DFT results

With PBEsol on r²SCAN+rVV10 geometries, we obtain for a free-standing (110) film of 8 cation layers cut from monoclinic (P21/c) ZrO2 (with 1 × (O replaced by 2 Cl) on each face per 39 Å² cell) (remark: not checked against measurements) a γ_surf (mean of both faces, relative to the crystal and free HCl and H2O at 0 K) of 0.55 J m-2, a relative energy ΔE with the bulk m-phase (P21/c) and isolated HCl and H2O at 0 K as reference states of 164.7 meV per cation, a formation energy of the Cl-substituted slab from the clean slab and HCl with loss of H2O, per O replaced by 2 Cl (negative if favourable) of -1.984 eV and a size of the vacuum-level shift from one face to the other of 0.00 eV.

With one-shot HSE06 on r²SCAN+rVV10 orbitals and geometries, we obtain for a substrate-free HfO2 film 6 cation layers thick, cut parallel to the (001) plane of the antipolar Pbca crystal (hkl for a 10.0 × 5.2 × 5.0 Å cell, ε_biax = +1.5%, bare) (remark: not checked against measurements) a γ_surf (mean of both faces, relative to the equally strained crystal) of 1.79 J m-2, a formation energy from unstrained monoclinic (P21/c) bulk of 577.9 meV per cation and an energy of the bulk counterpart under the same strain above the strain-free bulk P21/c phase of 79.2 meV per cation.

With one-shot HSE06 on r²SCAN+rVV10 orbitals and geometries, we obtain for a vacuum-separated Hf0.5Zr0.5O2 (-111) slab containing 5 cation layers and constructed from the monoclinic structure (space group P21/c) (Hf and Zr alternating plane by plane, 4 surface O swapped for 2 F apiece on each side of a cell of area 44 Å²) (remark: not checked against measurements) a γ_surf (mean of both faces, relative to the crystal and free HF and H2O at 0 K) of -0.94 J m-2, a relative energy ΔE with the bulk m-phase (P21/c) and isolated HF and H2O at 0 K as reference states of -257.4 meV per cation, a formation energy of the F-substituted slab from the clean slab and HF with loss of H2O, per O replaced by 2 F (negative if favourable) of -1.386 eV and an ionization energy shift with respect to the bare film (referenced to the bulk band edge, average of both faces) of 2.68 eV.